We ran PBEsol on HSE06+D3(BJ) geometries on the model's 32 Se atoms bonded to three W in the monolayer WSe2 in a stack of h-BN on monolayer WSe2 (remark: atoms' shifts narrowly missed their lab check; one small model of the interface) and found that its mean initial-state Se 3d binding-energy shift (relative to the mean line inside the monolayer WSe2) is 0.00 eV, its lowest initial-state Se 3d binding-energy shift (relative to the mean line inside the monolayer WSe2) is 0.00 eV and its highest initial-state Se 3d binding-energy shift (relative to the mean line inside the monolayer WSe2) is 0.01 eV.

We ran PBEsol on HSE06+D3(BJ) geometries on the model's 2 Se atoms bonded to three W and one Hf in the monolayer WSe2 in a stack of a-HfO2/ML-WSe2 (remark: atoms' shifts narrowly missed their lab check; one small model of the interface) and found that its mean initial-state Se 3d binding-energy shift (relative to the mean line inside the monolayer WSe2) is 0.25 eV, its lowest initial-state Se 3d binding-energy shift (relative to the mean line inside the monolayer WSe2) is 0.22 eV and its highest initial-state Se 3d binding-energy shift (relative to the mean line inside the monolayer WSe2) is 0.27 eV.